Simulation summary

According to DFT-r2SCAN, ruthenium-99 Mössbauer spectra of tetragonal Zr$_4$MnRu$_3$ [P4/mmm] has a mean isomer shift against Ru metal of -0.02 mm/s.
At the DFT-r2SCAN level, orthorhombic Ba$_2$MgAu$_3$ [Fmmm] shows a field gradient Vzz (Mg) of 2.34 ×10²¹ V/m², a field gradient's asymmetry (Mg) of 0.01, a quadrupole coupling size (Mg) of 11.3 MHz and a highest NQR line (Mg) of 3.38 MHz.
According to DFT-r2SCAN, orthorhombic GdIrGe [Pnma] has a mean Bader charge (Gd) of 1.56 e, a mean Bader charge (Ir) of -1.36 e and a mean Bader charge (Ge) of -0.20 e.
According to r²SCAN+rVV10, the 121Sb Mössbauer spectrum of La4Bi3Sb [P2/c] has an isomer shift against InSb (Sb) of 1.08 mm/s and a quadrupole coupling (Sb) of 0.09 mm/s.
According to DFT-r2SCAN, hexagonal NiS has a net moment of 0.00 μB/atom.
At the DFT-r2SCAN level, tetragonal Pd$_6$ZnIn [P4/mmm] shows a permittivity at 633 nm (ε1) of -9.9 and a permittivity at 633 nm (ε2) of 24.
According to r²SCAN+rVV10, GaTi2Te4 [C2/m] has a states at Fermi level with spin-orbit coupling of 0.51 per eV per atom.
At the DFT-r2SCAN level, orthorhombic NbPtB [Cmcm] shows a shear modulus of 134 GPa, a Young's modulus of 346 GPa, a Poisson ratio of 0.29, a density of 13.1 g/cm³, a hydrostatic bulk modulus of 273 GPa and a universal anisotropy index of 1.3.